Simulation summary

## orthorhombic Ru2PSb (Pmn2_1), (100) facet, 6.3-Å-thick slab
GGA-PBEsol results
work function: 4.8 eV

## orthorhombic Fe2Co (Fmmm), (100) facet, 4.2-Å-thick slab
GGA-PBEsol results
work function: 4.0 eV

## Ti2CN (P-3m1), (10-10) surface, 7.8 Å film
GGA-PBE results
work function: 3.0 eV

## BAs (P63/mmc), sheet, 4 layers
rev-vdW-DF2 results
remark: doubtful
work function: 5.2 eV

## cubic TiMoRe2 (Fm-3m), (110) facet, 11.0-Å-thick slab
GGA-PBEsol results
work function: 4.8 eV

## tetragonal NiRu (P4/mmm), (101) facet, 10.5-Å-thick slab
GGA-PBEsol results
work function: 5.2 eV

## LaNiGa2 (Cmmm), (100) surface, 10.7 Å film
DFT-LDA results
work function: 4.0 eV

## CaGa2, (10-10)-oriented film, t ≈ 8 Å, outermost Ga atoms replaced with Sn
r²SCAN results
work function: 4.7 eV